First-principles data

- low-density a-InGaZnO4 containing one V_O, ρ = 5.24 g cm⁻³, 168-atom sample no. 1, Fermi level at the conduction band minimum, against ½O2: DD-PBE0 (remark: a learned potential made the glass; not checked against measurements) formation energy at the most stable site (charge +2) 3.91 eV, formation energy at the most stable site (charge 0) 2.47 eV